First-principles data

1. VO2(R), (101) face, 4.8 Å thick: HSE03 (remark: doubtful: it includes the strain energy of another functional's geometry) surface formation energy 0.87 J m-2
2. cubic TaV2Ru [F-43m], neutral Va_V defect (next to 4 Ru and 4 V), 32-atom host supercell: PBEsol density of states within about 0.4 eV of the Fermi energy 0.926 states/eV per atom